DFT results

1. A-type La₂O₃, O–O complex (Oᵢ–Oᵢ), charge -1, spin 1/2, about C1 symmetry, nucleus: La with 7 O at 2.32 to 2.78 Å, 4.81 Å from the atom with the most spin: HSE06 hybrid DFT (remark: this charge is never the stable one; the isotropic part lacks core polarization) smallest-magnitude principal value of the HFC tensor A(¹³⁹La) 36.4 MHz, lanthanum-139 principal hyperfine constant A2 (second largest in magnitude) 36.6 MHz, principal ¹³⁹La hyperfine coupling of largest magnitude 58.3 MHz